Computed values

HfTi5C4 (space group P3m1), at 16 GPa by hybrid DFT (HSE06) → average volume per atom 11.6 Å³/atom